Calculated properties

At the AM05 level, Mo substituting for W (next to 8 V and 6 W) in TaV2W3 in P4/mmm (1 in 12) shows a density of states within about 0.4 eV of the Fermi level of 0.830 states/eV per atom.
At the DFT-PBEsol level, neutral interstitial Pd (Pd_i) in YPtPdIn in P6_3mc (32-atom cell) shows a density of states within about 0.4 eV of the Fermi level of 0.499 states/eV per atom.
At the DFT (LDA) level, an Ir dopant on a Ru site (Ir_Ru) in CaRuGa2 in R-3m (1 in 8) shows a density of states within about 0.4 eV of the Fermi level of 0.470 states/eV per atom.
At the DFT-PBEsol level, a neutral O-site vacancy (V_O) in MgLa2MoO6 in R-3 (30-atom cell) shows a density of states within about 0.4 eV of the Fermi level of 0.348 states/eV per atom, a spin polarisation near the Fermi level of 73.82 %, a net spin moment of the cell of 6.055 μB and a largest spin moment on one atom of 1.137 μB.
At the HSE12s level, a Li dopant on a Ni site (Li_Ni) in CoNi2Ga6 in P-3m1 (1 in 8) shows a density of states within about 0.4 eV of the Fermi level of 0.375 states/eV per atom.
According to mBEEF, ZrPdAl5 in P4/mmm has a density of states within about 0.4 eV of the Fermi level of 0.369 states/eV per atom.
According to DFT-PBEsol, a neutral As-site vacancy (V_As) in InGa2N2As in P3m1 (24-atom cell) has a density of states within about 0.4 eV of the Fermi level of 0.233 states/eV per atom.
According to DFT-HSE06, a neutral Au-site vacancy (V_Au) (site 1 of 5) in PtAu15 in P-6m2 (32-atom cell) has a density of states within about 0.4 eV of the Fermi level of 0.251 states/eV per atom.
According to vdW-DF3-opt1, a Zn dopant on a Pt site (Zn_Pt) in fluorite-type PtSn2 in Fm-3m (1 in 8) (remark: doubtful) has a density of states within about 0.4 eV of the Fermi level of 0.418 states/eV per atom.
According to r2SCAN+rVV10, neutral interstitial Ge (Ge_i) in SrRu2GeP in I4mm (25-atom cell) has a density of states within about 0.4 eV of the Fermi level of 0.329 states/eV per atom.
At the DFT-PBEsol level, a neutral Y-site vacancy (V_Y) in YSc7 in Fm-3m (32-atom cell) shows a density of states within about 0.4 eV of the Fermi level of 1.852 states/eV per atom.
At the DFT-PBEsol level, V4PS8 in F-43m shows a density of states within about 0.4 eV of the Fermi level of 0.652 states/eV per atom, a spin polarisation near the Fermi level of -1.00 % and a largest spin moment on one atom of 0.158 μB.
At the DFT-HSE06 level, TaNiCuZn in F-43m shows a density of states within about 0.4 eV of the Fermi level of 0.308 states/eV per atom.
At the DFT-HSE06 level, a N dopant on a C site (N_C) (site 1 of 4) in Si7C4Ge3 in P1 (1 in 8) (remark: doubtful: the cell isn't fully relaxed) shows a density of states within about 0.4 eV of the Fermi level of 0.126 states/eV per atom.
According to DFT-HSE06, a neutral Mg-site vacancy (V_Mg) (next to 1 In and 11 Mg) in Mg8In in I4/mmm (27-atom cell) has a density of states within about 0.4 eV of the Fermi level of 0.374 states/eV per atom.
According to r2SCAN+rVV10, Nb2VCN2 in P3m1 has a density of states within about 0.4 eV of the Fermi level of 0.414 states/eV per atom.
At the r2SCAN+SOC level, neutral antisite Cu on the Rh sublattice (Cu_Rh) (site 1 of 2) in Rh3Cu in I4/mmm (32-atom cell) shows a density of states within about 0.4 eV of the Fermi level of 1.176 states/eV per atom.
According to DFT-r2SCAN, FePtPd2Ni4 in Pmmm has a density of states within about 0.4 eV of the Fermi level of 0.905 states/eV per atom, a spin polarisation near the Fermi level of -64.65 % and a largest spin moment on one atom of 3.321 μB.
At the DFT-HSE06 level, Ni7GaAs2 in I4/mmm shows a density of states within about 0.4 eV of the Fermi level of 0.279 states/eV per atom.
According to DFT (LDA), Si substituting for B (site 5 of 7) in B7N5P2 in R3m (14.3% Si) has a density of states within about 0.4 eV of the Fermi level of 0.117 states/eV per atom.
According to DFT-PBEsol, an Au dopant on an Al site (Au_Al) in Ti3AlC2 MAX phase (1 in 8) has a density of states within about 0.4 eV of the Fermi level of 0.365 states/eV per atom.
According to DFT-PBEsol, Lu substituting for Nb in Nb3Se4 in P63/m (1 in 12) has a density of states within about 0.4 eV of the Fermi level of 0.387 states/eV per atom.
At the DFT-r2SCAN level, a Ni dopant on a Ge site (Ni_Ge) in Mg3CuAl3Ge2 in P31m (1 in 6) shows a density of states within about 0.4 eV of the Fermi level of 0.245 states/eV per atom.
At the WC level, WVO4 in Pbcn (remark: not the ground state) shows a density of states within about 0.4 eV of the Fermi level of 0.526 states/eV per atom, a spin polarisation near the Fermi level of 11.32 % and a largest spin moment on one atom of 1.756 μB.
According to DFT-HSE06, a neutral H interstitial in Zr3B4 in Immm (35-atom cell) has a density of states within about 0.4 eV of the Fermi level of 0.277 states/eV per atom.
At the r2SCAN+rVV10 level, neutral antisite Co on the Ru sublattice (Co_Ru) in MgRuCoSi in F-43m (32-atom cell) shows a density of states within about 0.4 eV of the Fermi level of 0.448 states/eV per atom.
At the DFT (LDA) level, Sr4Al2InPbBi8 in Pmm2 shows a density of states within about 0.4 eV of the Fermi level of 0.470 states/eV per atom.
According to DFT-HSE06, a Sc dopant on a Hf site (Sc_Hf) (6-fold site) in Ti2Ni-type Hf2Rh (1 in 16) has a density of states within about 0.4 eV of the Fermi level of 0.673 states/eV per atom.
At the DFT-PBEsol level, neutral H in an interstitial position (H_i) in Cr4SbSe8 in R-3m (26-atom cell) shows a density of states within about 0.4 eV of the Fermi level of 0.373 states/eV per atom, a spin polarisation near the Fermi level of 88.85 %, a net spin moment of the cell of 23.03 μB and a largest spin moment on one atom of 3.065 μB.
At the DFT-PBEsol level, a Co dopant on a Pd site (Co_Pd) in PtPdNi3 in C2/m (1 in 6) shows a density of states within about 0.4 eV of the Fermi level of 1.453 states/eV per atom, a spin polarisation near the Fermi level of -54.76 %, a net spin moment of the cell of 17.95 μB and a largest spin moment on one atom of 1.983 μB.
According to HSE12, a Si dopant on a Ru site (Si_Ru) in L12 NbRu3 (1 in 24) has a density of states within about 0.4 eV of the Fermi level of 0.729 states/eV per atom.
According to WC, a neutral Sr-site vacancy (V_Sr) in SrAg2InGa in Imm2 (25-atom cell) has a density of states within about 0.4 eV of the Fermi level of 0.444 states/eV per atom.